{"formula": "orthorhombic Al5Co6Si", "sg": "Cmmm", "xc": "DFT (r2SCAN)", "E_form [eV/atom]": -0.5}
{"formula": "orthorhombic HgErCsSe3", "sg": "Cmcm", "xc": "HSEsol", "E_form [eV/atom]": -1.4}
{"formula": "FeZn2", "sg": "Cmcm", "xc": "DFT (r2SCAN)", "E_form [eV/atom]": 0.0}
{"formula": "orthorhombic Al2InN3", "sg": "Cmc2_1", "xc": "r2SCANh", "E_form [eV/atom]": -1.1}
{"formula": "Ti2Er2O7 pyrochlore", "xc": "DFT (r2SCAN)", "E_form [eV/atom]": -3.7}
{"formula": "tetragonal In2TeS4", "sg": "I4/m", "xc": "DFT (r2SCAN)", "E_form [eV/atom]": -0.5}
{"formula": "ScAl2B6", "sg": "P6/mmm", "xc": "DFT (r2SCAN)", "E_form [eV/atom]": -0.3}
{"formula": "orthorhombic Ag3AsSe4", "sg": "Pmn2_1", "xc": "r2SCAN+rVV10", "E_form [eV/atom]": -0.1}
{"formula": "monoclinic ZnCu2GeTe2S2", "sg": "C2", "xc": "DFT (r2SCAN)", "E_form [eV/atom]": -0.4}
{"formula": "BaPd2As2", "sg": "P4/mmm", "xc": "DFT (r2SCAN)", "E_form [eV/atom]": -0.8}
{"formula": "cubic Ba4O3", "sg": "Pm-3m", "xc": "optB86b-vdW", "E_form [eV/atom]": -2.3}
{"formula": "cubic BiHg2La", "sg": "Fm-3m", "xc": "DFT (PBEsol)", "E_form [eV/atom]": -0.5}